Simulation summary

We ran PBEsol on a neutral nickel antisite on the copper site (4-fold site) in strontium copper nickel arsenide (Sr<sub>2</sub>Cu<sub>3</sub>NiAs<sub>4</sub>) (P-4m2) (periodic cell with 30 atoms) and found that its DOS within ~0.4 eV of E<sub>F</sub> is 0.442 states/eV per atom.

We ran r2SCAN+rVV10 on titanium-site zirconium in titanium palladium silicide (TiPdSi) (P-62m) (substitution level 1/9) and found that its DOS within ~0.4 eV of E<sub>F</sub> is 0.557 states/eV per atom.

We ran HSE12s on a neutral silver vacancy defect in intermetallic Sc<sub>2</sub>Zr<sub>2</sub>Ag (I4/mmm) (periodic cell with 25 atoms) and found that its DOS within ~0.4 eV of E<sub>F</sub> is 1.129 states/eV per atom.

When a neutral lattice vacancy (site 2 of 2) in Ru (R-3m) (periodic cell with 36 atoms) is calculated with r2SCAN, the DOS within ~0.4 eV of E<sub>F</sub> is 0.897 states/eV per atom.

When a neutral palladium vacancy defect (8-fold site) in intermetallic Sr<sub>2</sub>Pd<sub>3</sub>InSn<sub>4</sub> (P-4m2) (periodic cell with 30 atoms) is calculated with r2SCAN, the DOS within ~0.4 eV of E<sub>F</sub> is 0.414 states/eV per atom.

We ran optPBE-vdW on a neutral H interstitial in Hf5Sb3 (Fmmm) (32-atom cell) and found that its DOS within ~0.4 eV of E<sub>F</sub> is 0.457 states/eV per atom.

When indium-site cadmium in intermetallic Mg<sub>2</sub>InBi (Pmmn) (substitution level 1/8) is calculated with r2SCAN, the DOS within ~0.4 eV of E<sub>F</sub> is 0.420 states/eV per atom.

When Sc2MnGaC (C2/m) is calculated with MS-PBEl, the DOS within ~0.4 eV of E<sub>F</sub> is 0.370 states/eV per atom.

When titanium nitride (Ti<sub>4</sub>N) (Pm-3m) is calculated with r2SCAN, the DOS within ~0.4 eV of E<sub>F</sub> is 0.950 states/eV per atom, the Voigt–Reuss–Hill shear modulus is 88.97 GPa, the Hill-averaged Young's modulus is 226.6 GPa, the stiffness matrix element C11 is 269.2 GPa, the stiffness matrix element C12 is 115.7 GPa and the stiffness matrix element C44 is 98.20 GPa.

When bismuth-site antimony in intermetallic La<sub>5</sub>Cu<sub>2</sub>Bi (I4/mcm) (substitution level 1/4) is calculated with r2SCAN+rVV10, the DOS within ~0.4 eV of E<sub>F</sub> is 1.104 states/eV per atom.

We ran TM on Sb substituting for Pd in Pd3In (Pm-3m) (1 in 24) and found that its DOS within ~0.4 eV of E<sub>F</sub> is 0.474 states/eV per atom.

We ran OFR2 on MnCoFe<sub>2</sub>Pt<sub>4</sub>Pd<sub>2</sub>Ni<sub>2</sub> (Pm) and found that its DOS within ~0.4 eV of E<sub>F</sub> is 0.918 states/eV per atom, its spin polarization near the Fermi level is -32.44 % and its maximum spin magnetic moment on a single atom is 3.460 μB.

We ran AM05 on a neutral Sn vacancy in Y5Ni2Sn (Fmmm) (32-atom cell) and found that its DOS within ~0.4 eV of E<sub>F</sub> is 1.079 states/eV per atom.

When a neutral germanium antisite on the tin site (next to 1 Ge and 3 Sn) in Sn<sub>3</sub>GeSi<sub>2</sub> (Cm) (periodic cell with 36 atoms) is calculated with PBEsol, the DOS within ~0.4 eV of E<sub>F</sub> is 0.091 states/eV per atom.

When HfSnS<sub>2</sub>Se<sub>2</sub> (C2) is calculated with PBEsol, the DOS within ~0.4 eV of E<sub>F</sub> is 0.165 states/eV per atom.

We ran OFR2 on neutral Vac_Mo (site 2 of 2) in orthorhombic WTiMo2Se8 (Pmm2) (24-atom cell) and found that its DOS within ~0.4 eV of E<sub>F</sub> is 0.485 states/eV per atom.